[PET-MAD-S 1.6+D3(BJ) (machine-learned potential)] ordered Ca₀.₅Sr₀.₅FI (R3̄m) (remark: without LO-TO splitting): highest phonon wavenumber at q = 0 (without LO–TO splitting) = 268 cm-1